monoclinic ordered Zr₀.₅Ti₁.₅B (Cm) by PBEsol → polycrystalline longitudinal sound velocity 7.175 km/s, vt (polycrystal) 4.137 km/s, Debye temperature from elastic wave velocities 572.6 K
orthorhombic AuI (Cmcm), S-on-I substitution (S_I), 1 in every 16 substituted by HSE06+D3(BJ) → calculated largest gap near EF 2.108 eV, calculated HOMO-LUMO energy gap ΔEHL 0.000 eV